First-principles data

Calculations on titanium dioxide in Pmmn (carriers: both) with PBEsol, with HSE06's band energies yield a full-matrix-element hole mobility along the axis where it is largest of 39 cm2/V·s, a hole weighted mobility μ_w (mobility × DOS mass^(3/2)) of 120 cm2/V·s, a τ_m (holes) of 17 fs, an absolute value of the Seebeck coefficient S at p = 10¹⁸ cm⁻³ (p-type, same model) of 560 μV/K, a relative contribution of acoustic modes to the resistivity of holes, to the nearest 5% of 5 % and a density of states effective mass m*_d of holes from HSE06 bands of 2.66 mₑ.
Calculations on SeTeW in P-6m2 (carriers: holes) with PBEsol, with HSE06's band energies yield a full-matrix-element hole mobility along the axis where it is largest of 1100 cm2/V·s, an in-plane hole mobility (basal plane) of 1100 cm2/V·s, a c-axis hole mobility (tetragonal, trigonal or hexagonal crystal) of 770 cm2/V·s, a hole weighted mobility μ_w (mobility × DOS mass^(3/2)) of 410 cm2/V·s, a τ_m (holes) of 330 fs and an absolute value of the Seebeck coefficient S at p = 10¹⁸ cm⁻³ (p-type, same model) of 370 μV/K.
Calculations on GeSi7C8 in Pmm2 (carriers: both) with PBEsol, with HSE06's band energies yield a full-matrix-element hole mobility along the axis where it is largest of 790 cm2/V·s, a hole weighted mobility μ_w (mobility × DOS mass^(3/2)) of 460 cm2/V·s, a τ_m (holes) of 110 fs, an absolute value of the Seebeck coefficient S at p = 10¹⁸ cm⁻³ (p-type, same model) of 430 μV/K, a relative contribution of acoustic modes to the resistivity of holes, to the nearest 5% of 10 % and a density of states effective mass m*_d of holes from HSE06 bands of 1.19 mₑ.
Calculations on chalcopyrite Sb2SiZn (carriers: holes) with PBEsol, with HSE06's band energies yield a full-matrix-element hole mobility along the axis where it is largest of 1600 cm2/V·s, an ab-plane hole mobility μ_h for tetragonal, trigonal or hexagonal symmetry of 1200 cm2/V·s, a c-axis hole mobility (tetragonal, trigonal or hexagonal crystal) of 1600 cm2/V·s, a hole weighted mobility μ_w (mobility × DOS mass^(3/2)) of 220 cm2/V·s, a τ_m (holes) of 240 fs and an absolute value of the Seebeck coefficient S at p = 10¹⁸ cm⁻³ (p-type, same model) of 320 μV/K.
Calculations on AsCd2I in I-42d (carriers: holes) with PBEsol, with HSE06's band energies yield a full-matrix-element hole mobility along the axis where it is largest of 45 cm2/V·s, an ab-plane hole mobility μ_h for tetragonal, trigonal or hexagonal symmetry of 45 cm2/V·s, a hole weighted mobility μ_w (mobility × DOS mass^(3/2)) of 16 cm2/V·s, a τ_m (holes) of 15 fs, an absolute value of the Seebeck coefficient S at p = 10¹⁸ cm⁻³ (p-type, same model) of 410 μV/K and a density of states effective mass m*_d of holes from HSE06 bands of 0.55 mₑ.
With PBEsol, with HSE06's band energies, we obtain for zinc-blende cadmium selenide in F-43m (carriers: holes) a full-matrix-element hole mobility along the axis where it is largest of 52 cm2/V·s, a hole weighted mobility μ_w (mobility × DOS mass^(3/2)) of 62 cm2/V·s, a τ_m (holes) of 23 fs, an absolute value of the Seebeck coefficient S at p = 10¹⁸ cm⁻³ (p-type, same model) of 480 μV/K, a relative contribution of acoustic modes to the resistivity of holes, to the nearest 5% of 10 % and a density of states effective mass m*_d of holes from HSE06 bands of 1.11 mₑ.